Calculated properties

Within optB88-vdW//rev-vdW-DF2, W2C (Pbcn) (remark: not checked against measurements) is found to have a formation enthalpy of 0.0 eV per atom. Experimentally, W2C (hexagonal) has a formation enthalpy of -26.4 kJ/mol (298 K).

Within RPBE, Be on Al's site in B2 RuAl (Pm-3m) (remark: not checked against measurements) is found to have a relaxation volume of -4.8 Å3, a strain derivative of the formation energy under tensile biaxial strain in the (001) plane of 62 meV/% and a formation energy change per unit tensile strain under [100] uniaxial stress of 21 meV/%.

Within ωB97M-V without VV10//ωB97X-D3(BJ), gaseous RuBr2 (name: ruthenium dibromide) (remark: not checked against measurements) is found to have a mean electronic polarisability at zero frequency of 12.6 Å3.

GaMe adsorbed on hydroxylated α-Al2O3(0001), with 15.3 bridging OH per nm² (coverage 0.73 per nm², intact) was studied in RPBE-D3//r2SCAN+rVV10 (remark: not checked against measurements), where its adsorption energy, defined as E(adsorbate/surface) − E(surface) − E(free adsorbate) equals -0.76 eV.

Within scalar-relativistic LDA, an isolated pair of neutral C and Ag atoms (lowest electronic state found, relative to the separate atoms) (remark: not checked against measurements) is found to have an interaction energy ΔE<sub>int</sub> at 1 Å of 35.49 eV, an interaction energy ΔE<sub>int</sub> at 1.1 Å of 20.58 eV, an interaction energy ΔE<sub>int</sub> at 1.2 Å of 11.40 eV, an interaction energy ΔE<sub>int</sub> at 1.3 Å of 5.642 eV, an interaction energy ΔE<sub>int</sub> at 1.4 Å of 2.030 eV and an interaction energy ΔE<sub>int</sub> at 1.5 Å of -0.193 eV.

Within r2SCAN ΔSCF on r2SCAN+rVV10 geometries, a Si atom (in Cl3Si; bonded to 3 Cl, and to O of the surface) of reacted SiCl4 (split into Cl3Si (on O and Zr) and Cl (on Zr)) on pristine (-111) facet of m-ZrO<sub>2</sub> (0.75 nm⁻² coverage) (remark: not checked against measurements; other products may be lower) is found to have an E<sub>B</sub>(Si 2p3/2) − E<sub>B</sub>(Si 2p3/2 of Si bonded to 4 Cl in gas-phase SiCl<sub>4</sub>) of -1.41 eV, a ΔBE_initial(Si 2p3/2) vs. Si bonded to 4 Cl in SiCl<sub>4</sub>(g) of -0.32 eV and an electronic relaxation part of the silicon 2p3/2 XPS shift, referenced to Si attached to 4 Cl in SiCl<sub>4</sub> vapour of -1.09 eV.

Within DFT (r2SCAN), the complex formed by a C atom occupying an O lattice site and a F atom occupying an O lattice site in beta-Ga<sub>2</sub>O<sub>3</sub> (charge state +1, at the O site coordinated by 3 Ga at 1.84–1.94 Å) is found to have a Q_O (Bader, single atom at r = 3.5 Å from the defect centre) of -1.29 e, a Q_O (Bader, single atom at r = 3.7 Å from the defect centre) of -1.30 e, a Q_O (Bader, single atom at r = 3.8 Å from the defect centre) of -1.30 e, a Q_Ga (Bader, single atom at r = 4.0 Å from the defect centre) of 1.90 e and a Q_Ga (Bader, single atom at r = 4.6 Å from the defect centre) of 1.97 e.

2H-WSe2 (P63/mmc) with Nb on 4.17% of the W sites (6.7×10²⁰ cm⁻³) (bulk layered crystal, periodic array of neutral dopants, at the undoped r2SCAN+rVV10 lattice, no spin-orbit coupling) was studied in HSE06 on r2SCAN+rVV10 geometries (remark: not checked against measurements), where its band velocity at E<sub>F</sub> normalised to the undoped value after correction for band folding by the dopant array equals 1, its band-unfolding weight on the Fermi surface equals 87 %, its fraction of the band's weight on niobium at the Fermi surface equals 6.5 % and its Fermi-surface band character from the original atom on the dopant site, before substitution equals 3.1 %.

RuF* + H* → Ru* + HF* on Ru(0001) was studied in RPBE//rev-vdW-DF2 (remark: the saddle is only one stage's, and another may be higher; DFT didn't follow the whole path), where its barrier height from the separately adsorbed reactants equals 1.63 eV.

gaseous HfCl3(NiPr2) (name: trichloro(diisopropylamido)hafnium) was studied in r2SCAN-D4//ωB97X-D3(BJ) (remark: not checked against measurements), where its ionization energy without geometry relaxation equals 8.41 eV, its first adiabatic ionization energy equals 8.01 eV, its electron affinity E(optimized neutral) − E(optimized anion) equals 0.63 eV and its VDE of the anion equals 1.61 eV.

A Ge atom occupying a C lattice site in 3C-SiC (neutral charge state) was studied in DFT (PBEsol), where its on-site IFC of Ge (isotropic) equals 25.1 eV/Å².

Within PBE0-D3(BJ)//ωB97X-D3(BJ), Cl⁻ production by DEA to gas-phase CF<sub>3</sub>Cl with CF<sub>3</sub> as the neutral fragment (remark: not checked against measurements) is found to have a reaction threshold energy from thermochemistry at 0 K of 0.10 eV.

the reaction 1/2 [RhCl(CO)2]2(g) + 1/2 H2(g) → Rh(s) + 2 CO(g) + HCl(g) was studied in rev-vdW-DF2 (remark: this method missed its lab check, putting depositions too far uphill), where its electronic contribution to the reaction energy equals 1.59 eV, its reaction free energy at 200 °C with each gas at 1 bar equals 0.13 eV, its reaction free energy at 300 °C with each gas at 1 bar equals -0.15 eV and its reaction free energy at 400 °C with each gas at 1 bar equals -0.43 eV.

An O atom (bonded to 2 In and 1 Zn at 1.99 to 2.10 Å) in a-InZnO (In:Zn = 1:5) (melt-quench model no. 2, without defects) was studied in LAK on r2SCAN geometries (remark: such values missed their lab check; a learned potential made the glass), where its NQCC C_Q for ¹⁷O equals -4.25 MHz.

One NH3 molecule in hydrogenated amorphous carbon (a-C:H) with 36% H (modelled as C96H54) (at one cell's bottleneck, in a ring of 26 C atoms, centred 1.48 Å from the nearest atom of the undisturbed glass, closest contact N to H 1.78 Å, at the transition state) was studied in r2SCAN+rVV10 (remark: the glass is a bond-switching model; for the intact gas, which may also react with the glass), where its net Bader charge on the molecule equals 0.01 e, its maximum intramolecular bond length d<sub>max</sub> equals 1.013 Å, its Δr<sub>max</sub> of the host atoms equals 0.84 Å and its deformation energy of the glass equals 0.66 eV.

the reaction Ta((CH3)3CN)(N(CH3)2)N* → Ta((CH3)3CN)(N(CH3)2)* + N* on N-terminated ε-TaN(10-11) was studied in harmonic transition-state theory on rev-vdW-DF2 (remark: this method missed its lab check on barriers), where its log10 of the forward rate constant in s⁻¹ at 200 °C equals 0.3, its log10 of the forward rate constant in s⁻¹ at 300 °C equals 2.6, its log10 of the forward rate constant in s⁻¹ at 400 °C equals 4.1 and its common logarithm of the rate constant of the back reaction in s⁻¹ per site, at 300 °C and unit coverages equals 8.5.

An O atom (bonded to 1 In, 1 Ga and 2 Zn; 3.46 Å from the defect) at an O vacancy (charge 0; the missing O was bonded to 1 In, 1 Ga and 1 Zn; nearest metals In at 1.4 Å, Ga at 1.6 Å, Zn at 2.3 Å, Zn at 2.8 Å and Zn at 3.0 Å) in amorphous InGaZnO<sub>4</sub> (a-InGaZnO<sub>4</sub>) was studied in DFT (r2SCAN) (remark: not checked against measurements; a learned potential made the glass; with the core hole its sign may differ), where its initial-state O 1s binding energy relative to the average for oxygen in the defect-free film equals 0.58 eV and its O 1s binding energy shift in the initial-state approximation, relative to the same atom without the defect equals 0.01 eV.

Within detailed balance with unit sticking on rev-vdW-DF2, atomic Cl adsorbed on Al/Co-terminated CoAl(110) (remark: this method missed its lab check on binding energies) is found to have a log10 k<sub>des</sub> (s⁻¹) at 200 °C of -25.8, a log10 k<sub>des</sub> (s⁻¹) at 300 °C of -18.7 and a log10 k<sub>des</sub> (s⁻¹) at 400 °C of -13.8.

A C atom occupying a Ga lattice site in GaSb (charge state +1) was studied in DFT (PBEsol), where its nearest-neighbor C–Sb distance (4 Sb atoms) equals 2.31 Å.

The reaction SiHCl3(g) + H* → SiHCl2* + HCl(g) (exchange with a surface group; the two bonds swap partners) at a surface Ge atom on hydrogen-passivated germanium (111) surface (periodic surface cell, 1.25 nm²) was studied in transition-state theory on rev-vdW-DF2//r2SCAN+rVV10 (remark: not checked against measurements), where its lg(r/s⁻¹) per free surface site, gas → TS, 1 Torr, 300 °C equals -12.6, its lg(r/s⁻¹) per free surface site, gas → TS, 1 Torr, 400 °C equals -10.4, its lg(r/s⁻¹) per free surface site, gas → TS, 1 Torr, 500 °C equals -8.7, its common logarithm of the rate constant in s⁻¹ for the adsorbed reactant to cross the barrier at 300 °C equals -3.2, its common logarithm of the rate constant in s⁻¹ for the adsorbed reactant to cross the barrier at 400 °C equals -0.8 and its common logarithm of the rate constant in s⁻¹ for the adsorbed reactant to cross the barrier at 500 °C equals 0.9.

Within ωB97M-V//ωB97X-D3(BJ), the gas-phase reaction e + GeCl(NH<sub>2</sub>) → NH<sub>2</sub>⁺ + GeCl + 2e (remark: not checked against measurements) is found to have a reaction threshold energy from thermochemistry at 0 K of 14.86 eV.

an intermediate minimum on the potential energy surface for the gas-phase ligand exchange ZnCl<sub>2</sub> + Al(C<sub>2</sub>H<sub>5</sub>)<sub>3</sub> → Zn(C<sub>2</sub>H<sub>5</sub>)Cl + Al(C<sub>2</sub>H<sub>5</sub>)<sub>2</sub>Cl (singlet, both breaking and forming bonds present) was studied in PBE0-D3(BJ)//ωB97X-D3(BJ) (remark: not checked against measurements), where its H − H(separated reactants) at 298 K equals -109.4 kJ/mol.

Within DFT (r2SCAN), B on Al's site in wurtzite AlN (P63mc) (charge 0) is found to have a N Bader charge (mean of 4 atoms, 1.7 Å from defect centre) of -2.32 e, an Al Bader charge (mean of 8 atoms, 3.0 Å from defect centre) of 2.39 e, an Al Bader charge (mean of 4 atoms, 3.1 Å from defect centre) of 2.39 e, a Q_N (Bader, single atom at r = 3.1 Å from the defect centre) of -2.39 e and a Q_Al (Bader, single atom at r = 5.0 Å from the defect centre) of 2.40 e.

Within ωB97X-D3(BJ), gaseous [(LiH)2]⁺ (doublet, cation of: lithium hydride dimer) is found to have a Hirshfeld charge q(Li) per atom of 0.66 e, a least positive Hirshfeld charge at a single H center of -0.17 e, a most positive hydrogen Hirshfeld atomic charge of -0.16 e, a spin population (Hirshfeld) of each lithium atom of 0.14, a lowest Hirshfeld atomic spin density among the H atoms of 0.36 and a maximum Hirshfeld spin population ρ<sub>s</sub>(H) of 0.37.

CHCN adsorbed on N/Ti-terminated TiN(100) was studied in optB88-vdW//rev-vdW-DF2 (remark: the same calculation in rev-vdW-DF2 missed its lab check), where its formation energy relative to CH<sub>4</sub>(g), NH<sub>3</sub>(g) and H<sub>2</sub>(g) equals 3.33 eV.

Within rev-vdW-DF2, 3-layer MoS<sub>2</sub> with AbA CaC AbA stacking (stacking listed bottom to top, anions in uppercase, symmetric dual-gate doping, electronic temperature 300 K, fixed atomic positions) (remark: not checked against measurements) is found to have a n_1/n<sub>tot</sub> (layers numbered from the bottom) at electron doping n<sub>tot</sub> = 1×10¹³ cm⁻² of 0.24, a n_2/n<sub>tot</sub> (layers numbered from the bottom) at electron doping n<sub>tot</sub> = 1×10¹³ cm⁻² of 0.53, a n_3/n<sub>tot</sub> (layers numbered from the bottom) at electron doping n<sub>tot</sub> = 1×10¹³ cm⁻² of 0.24, a n_1/n<sub>tot</sub> (layers numbered from the bottom) at electron doping n<sub>tot</sub> = 3×10¹³ cm⁻² of 0.27, a n_2/n<sub>tot</sub> (layers numbered from the bottom) at electron doping n<sub>tot</sub> = 3×10¹³ cm⁻² of 0.46 and a n_3/n<sub>tot</sub> (layers numbered from the bottom) at electron doping n<sub>tot</sub> = 3×10¹³ cm⁻² of 0.27.

clean Si<sub>0.5</sub>Ge<sub>0.5</sub>(100)-p(2×2) with buckled dimers and adsorbed O<sub>2</sub> (coverage 0.82 per nm², reacted: split into O (on Si) and O (on Ge and Si), 1 O-O bond opened) was studied in HSE06-D3//r2SCAN+rVV10 (remark: the same calculation in r2SCAN+rVV10 missed its lab check; one random arrangement of the alloy; other products may be lower), where its reaction energy for chemisorption from the gas, with reaction at the surface (negative = exothermic) equals -7.10 eV.

Within r2SCAN+rVV10 with PBEsol's Born charges and ε∞, a perovskite cell of 8 SrTiO<sub>3</sub> units with 4 of its strontium atoms replaced by calcium (one quasi-random cell, (001) film at -1% biaxial strain, space group Pm, pseudocubic axes a ≤ b, single domain at 0 K and fixed strain) (remark: this method missed its lab check; the perovskite cell's tilts and polarity may come from its cation order; for one orientation of the dopants; seems to include a switch that may be irreversible; the cell is polar, so this may be a frozen ferroelectric's response; r2SCAN+rVV10 missed a lab check of how strain shifts anatase's soft mode; omits the quantum motion that keeps real SrTiO3 non-polar) is found to have an out-of-plane polarization change ΔP<sub>⊥</sub> under a field of 1 MV/cm applied in the softer sense of 53.73 μC cm⁻² and an energy stored per unit volume at a through-thickness field of 1 MV/cm of the softer polarity of 2.51 J/cm³.

Ga-substituted m-phase ZrO<sub>2</sub> (P21/c) with a Ga cation fraction of 6.25% and a compensating O-vacancy fraction of 1.56% (0 GPa, Zr<sub>30</sub>Ga<sub>2</sub>O<sub>63</sub> quasirandom supercell, single configuration) was studied in hybrid DFT (HSE06) (remark: not checked against measurements), where its average high-frequency dielectric constant ε<sub>∞</sub> equals 4.44.

gaseous W(vinyl)F5 was studied in PBE0-D3(BJ), where its electric dipole moment equals 2.83 D, its E<sub>HOMO</sub> equals -8.98 eV, its theoretical HOMO-LUMO separation equals 4.82 eV, its ZPVE equals 141.5 kJ/mol, its S°(298 K) equals 419 J/(mol K) and its calculated harmonic wavenumber of the strongest IR absorption band equals 697 cm^-1.

Within hybrid DFT (HSE06), an interstitial F atom in c-BN (charge state +1) (remark: from a small supercell, whose images affect the defect strongly) is found to have a d(F–B) for the 2nd–3rd nearest B atoms of 2.01 Å and a bond-stretching force constant between fluorine and each of its 2nd to 3rd closest boron atoms of 7.6 eV/Å².

a-InGaZnO (In:Ga:Zn = 3:1:1) with one O atom replaced by N (O site originally coordinated by Zn (1.91 Å) and two In (2.02 and 2.03 Å)) was studied in hybrid DFT (HSE06) (remark: a learned potential made the glass; not checked against measurements, and a related check on crystals missed; a single hole may be bound too weakly; one site in one model), where its (+/0) CTL below the CBM equals 0.39 eV, its (0/-) CTL below the CBM equals 0.56 eV, its (+/0) CTL above the VBM equals 1.83 eV and its (0/-) CTL above the VBM equals 1.66 eV.